ordered Si₀.₅Ge₀.₅ (space group No. 45) by DFT (PBEsol) (remark: doubtful) => density of states within about 0.4 eV of the Fermi energy 0.159 states/eV per atom